DFT results

1. monoclinic La4S5O in Cm, monoclinic: PBE+D3(BJ) directional harmonic mean hole mass ⟨1/mh*⟩⁻¹ 0.675 m₀
2. cubic ZnSrBaTeO6 in F-43m, cubic: PBEsol (remark: doubtful) directional harmonic mean hole mass ⟨1/mh*⟩⁻¹ 1.105 m₀
3. B2O3 in R-3c, sheet, 2 layers: r2SCAN+rVV10 directional harmonic mean hole mass ⟨1/mh*⟩⁻¹ 1.224 m₀
4. tetragonal La2MgO4 in I4/mmm, tetragonal: revTPSS (remark: doubtful) directional harmonic mean hole mass ⟨1/mh*⟩⁻¹ 1.726 m₀
5. tetragonal InAgCs2Br2Cl4 in I4/mmm, tetragonal: RPBE directional harmonic mean hole mass ⟨1/mh*⟩⁻¹ 0.733 m₀, maximum phonon frequency at Γ (simulation cell) 219.9 cm⁻¹
6. orthorhombic Al6AsP2Sb3 in Pmm2, orthorhombic: PBEsol (remark: doubtful: the gap is so narrow that the bands may be inverted) directional harmonic mean hole mass ⟨1/mh*⟩⁻¹ 0.292 m₀
7. HfNCl in Pmmn, sheet, 2 layers: optB88-vdW directional harmonic mean hole mass ⟨1/mh*⟩⁻¹ 0.418 m₀
8. orthorhombic SnZnMgO4 in Imma, orthorhombic: AM05 (remark: doubtful) directional harmonic mean hole mass ⟨1/mh*⟩⁻¹ 2.181 m₀
9. tetragonal LiSbO2 in P4mm, tetragonal, 2D form, 1 monolayer: LDA directional harmonic mean hole mass ⟨1/mh*⟩⁻¹ 0.727 m₀
10. ScIn2AlN4 in P2/m: PBEsol directional harmonic mean hole mass ⟨1/mh*⟩⁻¹ 0.450 m₀, G_VRH 117.7 GPa, E_VRH 295.9 GPa, Poisson's ratio (Voigt–Reuss–Hill average) 0.257, polycrystalline P-wave velocity 7.373 km/s, aggregate shear-wave velocity VS 4.216 km/s
11. monoclinic Sn2GeSi2CN8 in Pm, monoclinic: LDA (remark: doubtful) directional harmonic mean hole mass ⟨1/mh*⟩⁻¹ 1.534 m₀
12. orthorhombic GeS in Pnma, sheet, 3 layers: rev-vdW-DF2 (remark: doubtful) directional harmonic mean hole mass ⟨1/mh*⟩⁻¹ 1.865 m₀
13. tetragonal ordered Ba0.5Ca0.5ZrO3 in I-42m, tetragonal: r2SCAN (remark: doubtful) directional harmonic mean hole mass ⟨1/mh*⟩⁻¹ 1.375 m₀
14. HfNF in Pmn21: optB88-vdW directional harmonic mean hole mass ⟨1/mh*⟩⁻¹ 0.864 m₀
15. orthorhombic ordered HfSn0.5Ge0.5O4 in Immm, orthorhombic: SCAN directional harmonic mean hole mass ⟨1/mh*⟩⁻¹ 1.697 m₀
16. YScIn2N4 in Pmm2: PBE (remark: doubtful) directional harmonic mean hole mass ⟨1/mh*⟩⁻¹ 0.698 m₀